Calculations on a neutral N interstitial in Ga2InN3 (P3m1) (24-atom cell, from the pure elements) with LDA (remark: doubtful: it includes the strain energy of another functional's geometry) yield a ΔE<sub>f</sub> of 3.38 eV.
Calculations on V<sub>Ti</sub>[0] in orthorhombic TiSi (titanium monosilicide) (Cmmm, No. 65) (32-atom cell, Si-rich) with PBE yield a ΔE<sub>f</sub> of 0.54 eV.
Calculations on a neutral N vacancy (next to 6 Zr) in HfZr2N3 (P-3m1) (24-atom cell, from the pure elements) with PBE yield a ΔE<sub>f</sub> of 3.15 eV.
Calculations on a neutral Se-on-Sb antisite (site 1 of 5) in BiSb5Se3Te6 (P1) (30-atom cell, from the pure elements) with PBE+D3(BJ) yield a ΔE<sub>f</sub> of 1.01 eV.
Calculations on a neutral Ga vacancy (site 1 of 3) in Ga5BAs6 (Pmm2) (24-atom cell, from the pure elements) with PBEsol (remark: doubtful) yield a ΔE<sub>f</sub> of 2.78 eV.
With r²SCAN, we obtain for V<sub>Sn</sub>[0] (site 3 of 3) in trigonal SnSiC<sub>2</sub> (P3m1, No. 156) (36-atom cell, from the pure elements) (remark: doubtful: it includes the strain energy of another functional's geometry) a ΔE<sub>f</sub> of 5.12 eV.
With MACE-MPA-0 (machine-learned potential), we obtain for a neutral Cd-on-Hg antisite in Cd5Hg2SeTe6 (Imm2) (28-atom cell, from the pure elements) a ΔE<sub>f</sub> of -0.61 eV.
Calculations on Y<sub>Nb</sub>[0] (6-fold site) in monoclinic YScNb<sub>2</sub>O<sub>8</sub> (P2, No. 3) (24-atom cell, from the pure elements) with MACE-MPA-0+D3(BJ) (machine-learned potential) yield a ΔE<sub>f</sub> of 2.23 eV.
Calculations on V<sub>W</sub>[0] in tetragonal WGeSi (I4mm, No. 107) (under -1% of biaxial strain in the (001) plane, 27-atom cell, from the pure elements) with r²SCAN (remark: doubtful: it includes the strain energy of another functional's geometry) yield a ΔE<sub>f</sub> of 2.42 eV.
Calculations on Al<sub>Sc</sub>[0] (site 1 of 2) in monoclinic Sc<sub>2</sub>AlN<sub>3</sub> (C2/m, No. 12) (36-atom cell, from the pure elements) with PET-MAD-S 1.6 (machine-learned potential) yield a ΔE<sub>f</sub> of 1.68 eV.
With PBE, we obtain for W<sub>Te</sub>[0] in rhombohedral WTeO<sub>6</sub> (R-3, No. 148) (under +1% of biaxial strain in the (0001) plane (on the ordered crystal's own axes), 32-atom cell, from the pure elements) a ΔE<sub>f</sub> of -5.44 eV.
Calculations on V<sub>Ni</sub>[0] in Ni3Sn-type ZrNi<sub>3</sub> (24-atom cell, Ni-rich) with LDA (remark: doubtful: it includes the strain energy of another functional's geometry) yield a ΔE<sub>f</sub> of 1.96 eV.
Calculations on Al<sub>Ta</sub>[0] in tetragonal TiTaAl<sub>6</sub> (P4/mmm, No. 123) (32-atom cell, from the pure elements) with PBEsol (remark: doubtful: it includes the strain energy of another functional's geometry) yield a ΔE<sub>f</sub> of 1.86 eV.
Calculations on V<sub>B</sub>[0] in AlB2-type manganese diboride (24-atom cell, B-rich) with MACE-MPA-0 (machine-learned potential) yield a ΔE<sub>f</sub> of 0.14 eV.
With PET-OMat-S (machine-learned potential), we obtain for V<sub>N</sub>[0] (site 2 of 6) in monoclinic InGa<sub>5</sub>N<sub>6</sub> (Cm, No. 8) (36-atom cell, from the pure elements) a ΔE<sub>f</sub> of 2.84 eV.
With PBE+D3, we obtain for H<sub>i</sub>[0] in rhombohedral Al<sub>3</sub>In (R-3m, No. 166) (under -1.5% of biaxial strain in the (111) plane, 36-atom cell, In-rich) (remark: doubtful: it includes the strain energy of another functional's geometry) a ΔE<sub>f</sub> of 0.49 eV.